Calculated properties

| Formula | Symmetry | System | Method | E(ε) − E(0) [meV/atom] | Uniaxial stress (tension positive) [GPa] |
|---|---|---|---|---|---|
| sphalerite (zinc sulfide) | - | +3% uniaxial strain along [110], other dimensions held | PBEsol | 6.545 | 3.814 |
| In4P3As | P3m1, no. 156 | +2.4% uniaxial strain along [0001], other dimensions held | PBEsol | 5.644 | 2.842 |